r2SCAN+rVV10 gives the etch step (*Ge)GeCl3 + HF(g) + H2O(g) → *GeH + GeCl3F(g) + H2O(g) (HF breaking the last Ge-Ge back bond, with H2O as the proton's relay) on hydrogen-terminated germanium (111) with one Ge-H bond per top-layer atom (1.25 nm² surface cell) a Ge-F distance at the transition state (a bond that the reaction forms) of 1.80 Å, a O-H distance at the transition state (a bond that the reaction forms) of 0.98 Å, a Ge-H distance at the transition state (a bond that the reaction forms) of 1.85 Å, a scissile F–H bond length in the transition structure of 2.02 Å, a scissile O–H bond length in the transition structure of 1.29 Å and a TS bond distance of the Ge–Ge bond cleaved in the reaction of 3.06 Å.